First-principles data

crystal  symmetry  method  shear elastic modulus [GPa]  E-modulus [GPa]  ν  ρ_calc [g/cc]  bulk modulus under hydrostatic loading [GPa]  Ranganathan–Ostoja-Starzewski anisotropy index
monoclinic Mg-In compound Mg₇In₃  C2/m, no. 12  DFT (r2SCAN)  22.0  56.7  0.29  3.82  45.1  0.02